Computed values

r2SCAN gives the PtAu4 (1 0 3) surface in I4/mmm, No. 139 a γ_surf of 1.11 J/m². r2SCAN predicts that the (10-14) surface of CaTiO3 in R3c (remark: may be polar) has a γ_surf of 1.58 J/m². r2SCAN predicts that the Ti2Nb (30-31) surface in P6/mmm, No. 191 has a γ_surf of 2.17 J/m². r²SCAN+rVV10 predicts that the TlTaS3 (1 0 2) surface in Pnma, No. 62 has a γ_surf of 0.34 J/m². r2SCAN predicts that the PdS (2 0 1) surface in P42/mmc, No. 131 has a γ_surf of 0.78 J/m². PBEsol gives the TiVTc4 (1 1 0) surface in P4/mmm, No. 123 a γ_surf of 2.99 J/m². r2SCAN gives the CuIn4N4 (0001) surface in P-6m2, No. 187 a γ_surf of 0.48 J/m². r2SCAN gives the Ni5PdS4 (1 0 0) surface in C2, No. 5 (treated as non-magnetic) a γ_surf of 0.80 J/m².